compound, symmetry, method, remark, energy of mixing from Ba2HgO2Br2 and Ba2HgS2Br2 in the C2/m structure [meV/atom]
Ba2HgSOBr2, Cm, SevenNet-0 (machine-learned potential), doubtful: the cell and its end members may not have kept one structure, 38.87